Simulation summary

[PBE0-D3(BJ)//ωB97X-D3(BJ)] the gas-phase dissociative ionization e⁻ + V(SiH3)Cl3 → VCl3 + SiH3⁺ + 2 e⁻ (remark: not checked against measurements): thermochemical threshold energy at 0 K = 9.56 eV
[HSE06-D3(BJ)//r2SCAN+rVV10] AlN(10-10) surface with one terminal Al-F bond per top-layer Al and one terminal N-H bond per top-layer N, etch step *AlF + *N + HF(g) + HF(g) → *AlF-F + *N-H + HF(g) (HF splitting its H-F bond over AlF and N, with a second HF as the proton's relay), cell area 0.93 nm² (remark: not checked against measurements; a higher saddle may lie on the way; the saddle covers only a later part of the step): activation barrier (from the adsorbed state) = 1.70 eV, transition-state energy (relative to the separated reactants) = 0.72 eV
[PBE0-D3(BJ)//ωB97X-D3(BJ)] the gas-phase dissociative electron attachment e⁻ + TeO2F → TeOF⁻ + O (remark: not checked against measurements): thermochemical threshold energy at 0 K = 0.58 eV
[DD-r2SCAN] HfZrO4 [Pc, #7], Ta dopant on a Hf site (TaHf), ordered alloy, lowest-energy configuration for each charge state (remark: the supercell may bias an open shell's anisotropy; not checked against measurements): slope of the formation energy with tensile biaxial strain in the (001) plane (charge 0) = 39 meV/%, slope of the formation energy with tensile strain under uniaxial stress along [100] (charge 0) = 17 meV/%
[r2SCAN] a-InGaZnO4 at a low density of 5.24 g/cm³, Ga atom (bonded to 5 O; 3.67 Å from the defect) at interstitial H (charge -1; as a hydroxyl; nearest metals In at 2.6 Å, Zn at 2.6 Å, Ga at 3.0 Å, Ga at 3.0 Å and Ga at 3.1 Å) (remark: not checked against measurements; a learned potential made the glass; metals trap two of the electrons, and in HSE06 such forms are almost never as stable as charge +1; without the cell's charged background, about 0.2 eV higher per unit of positive charge; with the core hole its sign may differ): initial-state Ga 1s binding-energy shift (relative to its element's mean in the defect-free film) = -0.30 eV, initial-state Ga 1s binding-energy shift (relative to the same atom without the defect) = -0.39 eV
[PBEsol] H/Si(110) at 1 ML coverage (one H atop each surface Si), band of the symmetric Mo-O stretch of O bonded to Mo (one mode per cell) at the reacting site after the step Si-H* + MoO2Cl2 → Si-MoO2Cl* + HCl, 1.3 nm² surface cell (remark: the product may have lower forms): mean length of the stretching bonds = 1.691 Å
[RPBE] Ge diffusion along the Σ5 (310)[001] symmetric tilt grain boundary in fcc Cu (remark: the same calculation in r2SCAN missed its lab check): migration barrier of the pair of substitutional Ge and a vacancy on Cu sites (along [001]) = 0.58 eV, migration barrier of the pair of substitutional Ge and a vacancy on Cu sites (along [1-30]) = 0.72 eV, migration barrier of the Ge interstitial or interstitialcy (along [001]) = 0.41 eV, migration barrier of the Ge interstitial or interstitialcy (along [1-30]) = 0.75 eV
[r2SCAN+rVV10] amorphous SiOₓ with x = 1.5 (modelled as Si44O66), reaction Si-O + HF → Si-F + H-O of one molecule with one Si-O bond, at one 1.66 Å bond picked for a low transition state, with the attacked Si bonded to 3 O and 1 Si, and the leaving O to 2 Si at an angle of 121° to the bond (remark: the glass is a bond-switching model; the highest of 2 saddles): zero-point correction to the transition-state energy (relative to the free gas and the empty glass) = -0.01 eV
[RPBE//r2SCAN+rVV10] GaN(0001) with every outermost Ga singly capped (OH:H2O = 3:1), after adsorptive uptake of 5.7 HCl nm⁻², 1.05 nm² supercell (remark: a rebuilt layer, which a real surface needn't reach; the polar slab has an unscreened field; the starting surface has a lower form): shift of the vacuum level from the unmodified surface (against the potential deep in the slab) = 0.71 eV
[r2SCAN+rVV10 on rev-vdW-DF2 geometries] bare W(110), ordered monolayer of the sulfonic acid C8H18O3S (R-SO3H → RSO3* + ½ H2, R = octyl) (remark: this kind of calculation missed its lab check): packing density with the lowest energy per molecule (out of 3.54, 4.04 and 4.72) = 4.72 molecules/nm²
[binary-encounter-Bethe (BEB) theory on Hartree-Fock orbitals with an ωB97M-V threshold] gaseous AlFBr, name: bromofluoroaluminium (remark: not checked against measurements): peak total electron-impact ionization cross section = 7.53 Å², electron energy at the peak of the ionization cross section = 66 eV
[ωB97M-V//ωB97X-D3(BJ)] the gas-phase abstraction WCl6 + CH3 → WCl5 + CH3Cl: Eckart tunneling factor at the highest transition state (100 °C) = 1, Eckart tunneling factor at the highest transition state (200 °C) = 1, Eckart tunneling factor at the highest transition state (300 °C) = 1, Eckart tunneling factor at the highest transition state (400 °C) = 1